First-principles data

rev-vdW-DF2//r2SCAN+rVV10 gives the ligand transfer F* + Al(CH3)3 → CH3* + AlF(CH3)2, which hands CH3 to a top Al atom (originally bonded to 2 O and 2 F; already with 1 CH3 in place of as many F) on fluorinated α-Al2O3(0001), with 10.2 F per nm² (1.37 nm² cell) (remark: not checked against measurements; the starting surface has a lower form) an energy of the deepest minimum found relative to the separated reactants of -2.11 eV. scalar-relativistic PBE0 predicts that the Lu–Ta pair (neutral atoms, isolated) (collision: head-on, energy: CM frame, electronic state: lowest found) (remark: not checked against measurements; lacks spin-orbit coupling, which matters here) has an internuclear separation at closest approach for E = 1 eV of 1.955 Å, an internuclear separation at closest approach for E = 3 eV of 1.845 Å, an internuclear separation at closest approach for E = 10 eV of 1.652 Å, an internuclear separation at closest approach for E = 30 eV of 1.442 Å and an internuclear separation at closest approach for E = 100 eV of 1.189 Å. DD-PBE0 on HSE06 geometries predicts that Tc on Zr's site in monoclinic ZrO2 (space group P21/c) (charge -3, spin 1, about C1 symmetry, nucleus: Zr with 7 O at 2.13 to 2.30 Å and 1 Tc at 2.71 Å, 2.71 Å from the atom with the most spin) (remark: not checked against measurements; this charge is never the stable one; the ground state is unsure) has a quadrupole interaction constant eQV_zz/h for zirconium-91 of 27.7 MHz. PBE0-D3(BJ) on r2SCAN+rVV10 geometries predicts that the reaction Ca-O + HF → Ca-F + H-O of one molecule with one Ca-O bond in amorphous CaMgSi2O6 (at one 2.45 Å bond picked for a low product, with the attacked Ca bonded to 5 O, and the leaving O to 1 Si, 1 Mg and 1 Ca at angles of 98° and 137° to the bond) (remark: a learned potential made the glass) has a theoretical band gap at Γ of the host cell before the molecule is added of 6.69 eV. LAK on r2SCAN geometries gives GaP:Si (F-43m, [Si] = 1.5×10²¹ cm⁻³, 6.25% of the P sublattice) (neutral dopants in a periodic supercell, undoped r2SCAN lattice parameters, without SOC) (remark: not checked against measurements) a scattering potential of the dopant for valence band holes (product of cell volume and r.m.s. matrix element, wave vector change 0.81 Å⁻¹, 0.29 eV from the band edge) of 130 eV Å³. r2SCAN+rVV10//rev-vdW-DF2 gives the reaction AlH(CH3)2* → AlH(CH3)* + CH3* on Al/Rh-terminated RhAl(110) precovered with 3.0 PF3 per nm² (1.01 nm² cell) (remark: this method puts whole depositions too far uphill; a bond is so stretched that an adsorbate may be little more than its pieces) a reaction energy for separately adsorbed reactants and products of -0.51 eV. r2SCAN+rVV10 on r2SCAN geometries predicts that In_i in amorphous CaMgSi2O6 (defect charge +2, EF at mid-gap, mean over cells (lowest-energy site in each)) (remark: not checked against measurements; a learned potential made the glass) has a solution energy relative to bulk In of 1.19 eV and a solution energy relative to an isolated In atom of -1.46 eV. rev-vdW-DF2 predicts that the reaction Co(EtCp)* → Co* + (EtCp)* on Co/Si-terminated CoSi2(110) has a Co–C distance in the transition state, breaking bond of 2.79 Å, a transition-state imaginary-mode wavenumber with immobile slab atoms, sign dropped of 23 cm⁻¹, a net Bader charge on the adsorbate in the activated complex of -0.43 e and an E_ZPE(TS) − E_ZPE(IS) of -0.08 eV. DFT (r2SCAN) predicts that an O atom (bonded to 3 Ga; 2.81 Å from the defect) at an O vacancy (charge 0; the missing O was bonded to 2 In and 2 Ga; nearest metals Ga at 1.0 Å, Ga at 2.2 Å, In at 2.2 Å, In at 2.8 Å and Ga at 3.2 Å) in amorphous In-Ga oxide (In:Ga = 1:5) (remark: such values missed their lab check; a learned potential made the glass) has a nuclear quadrupole coupling constant C_Q of ¹⁷O of 6.69 MHz and a quadrupole asymmetry parameter η of 0.20. DFT (r2SCAN) gives a Zn atom (bonded to 4 O; 3.34 Å from the defect) at an O vacancy holding two H (charge +2; as one H on metal and a hydroxyl; the missing O was bonded to 1 In, 1 Ga and 1 Zn; nearest metals Zn at 1.9 Å, Ga at 2.1 Å, In at 2.9 Å, Ga at 3.3 Å and Ga at 3.3 Å) in a-InGaZnO (In:Ga:Zn = 1:2:1) (remark: not checked against measurements; a learned potential made the glass; without the cell's charged background, about 0.2 eV higher per unit of positive charge; with the core hole its sign may differ) an initial-state ΔBE(Zn 1s) vs. the Zn mean in the defect-free film of 0.31 eV and a ΔEB(Zn 1s, initial state) with respect to the same site in the defect-free cell of 0.99 eV. LAK ΔSCF on r2SCAN geometries gives an In atom (with a share of the trapped electrons; neighbours O at 2.10, 2.12 and 2.21 Å; nearest metal Ga at 2.85 Å; 1.4 Å from the defect) at an O vacancy (charge 0; the missing O was bonded to 1 In and 2 Ga; nearest metals In at 1.4 Å, Ga at 1.8 Å, Ga at 2.3 Å, In at 3.5 Å and In at 3.5 Å) in a-InGaZnO (In:Ga:Zn = 3:1:1) (remark: not checked against measurements; a learned potential made the glass; it may ionize in a larger cell) a core-electron binding energy shift ΔCEBE of In 3d from the In mean in the defect-free film of -0.73 eV. r2SCAN with half a core hole gives an O atom (neighbours Ga at 1.86 Å (which has 5 O), In at 2.13 Å (5 O), In at 2.17 Å (6 O)) in a-InGaZnO (In:Ga:Zn = 2:1:2) (pristine, quenched model 5, 1 eV broadening, energies calibrated against the measured ZnO peak) (remark: such values missed their lab check; a learned potential made the glass) an O K-edge absorption onset at a cross section of 0.25 Mb of 531.34 eV, an E_centroid (O K-edge XAS, 528–548 eV) of 538.55 eV, a 1st peak energy in O K-XANES (of 3 peaks) of 532.9 eV, a photon energy of O K-edge absorption peak 2 of 3 of 535.3 eV and an O K-edge absorption peak energy (3rd of 3 peaks) of 538.6 eV.